| Crystal | Symmetry | Method | Remark | Formation enthalpy [eV/atom] |
|---|---|---|---|---|
| Al$_6$ZnY$_2$ | C2/m | GGA-PBEsol | doubtful: it relaxed to a cell whose proportions differ from the given one's by over 8% | -0.39 |
| Sc6Ni2PdZn3 | Cmmm | BEEF-vdW | - | -0.50 |